First-principles data

Calculations on ordered BBr₀.₅I₂.₅ in Pm (at 4 GPa) with rVV10 yield an atomic volume of 29.5 A^3/atom.